DFT results

Cr1 Mn1 Na2 Te4 in #10
functional: r²SCAN+rVV10
zz component of the Mn electric-field-gradient tensor in its principal axis system: 0.51 ×10²¹ V/m²
ηQ(Mn): 0.17
Mn NQCC (absolute value): 4.03 MHz
highest Mn NQR frequency: 1.20 MHz
zz component of the Cr electric-field-gradient tensor in its principal axis system: 0.67 ×10²¹ V/m²
ηQ(Cr): 0.28

BiAuTe in P3m1
functional: r²SCAN+rVV10
n(Te 5s) per atom summed over filled states: 1.9
mean energy of the filled tellurium 5s states measured from the Fermi level: -11.62 eV
n(Te 5p) per atom summed over filled states: 4.4
mean energy of the filled tellurium 5p states measured from the Fermi level: -3.29 eV

Ge1 O8 P2 Pb1 in #15
functional: DFT (r2SCAN)
average Bader volume per Pb atom: 22.1 Å³
average Bader volume per Ge atom: 5.7 Å³
average Bader volume per P atom: 2.8 Å³
average Bader volume per O atom: 14.6 Å³

C₁₀H₂₀Cl₂CuN₄O₁₀ in #2
functional: hybrid DFT (HSE06)
calculated direct band gap: 3.68 eV

Ge2 Ir1 Nb2 Rh1 in #6
functional: DFT (r2SCAN)
hydrostatic pressure coefficient of the energy gap: -4.2 meV/GPa
calculated band-gap deformation potential dE_g/d ln V: 0.84 eV
calculated V(∂Eg^dir/∂V): 0.44 eV
bulk modulus: 197 GPa

CaNb2Ru3 in P4/mmm
functional: DFT (r2SCAN)
worst-axis ρ0λ: 34.3 ×10⁻¹⁶ Ω m²

Ca1 La2 Se4 in #122
functional: r²SCAN+rVV10 shifted to the HSE06 gap
calculated absorption onset relative to the band gap: 0.23 eV
photon energy hν at the 10 per micron onset of direct absorption: 3.14 eV
589 nm absorption coefficient due to k-conserving transitions: 0.00 per μm
ideal solar cell efficiency for a 0.5 μm thick absorber with direct absorption only: 7.0 %

C1 Ge3 Nb5 in #193
functional: DFT (r2SCAN)
second-order elastic constant C11: 373 GPa
second-order elastic constant C12: 130 GPa
second-order elastic constant C13: 109 GPa
second-order elastic constant C33: 315 GPa
second-order elastic constant C44: 103 GPa

C₁₄H₁₈O₆ in #2
functional: r²SCAN+rVV10
modulus of elasticity in shear: 8.8 GPa
elastic modulus (E): 23.0 GPa
Poisson ratio (ν): 0.31
density: 1.50 g/cc
bulk modulus: 14.3 GPa
universal anisotropy index A^U: 6.8

orthorhombic perovskite GdRuO₃
functional: hybrid DFT (HSE06)
calculated direct band gap: 1.79 eV

Mn3PSe8 in R-3m
functional: r²SCAN+rVV10
fractional change in magnetic moment per fractional change in volume: 0.36
bulk modulus: 28.8 GPa

Ag1 Ge1 In1 S4 in #82
functional: DFT (r2SCAN)
effective mass of holes in the a–b plane: 1.6 m_0
c-axis hole effective mass: 3.8 m_0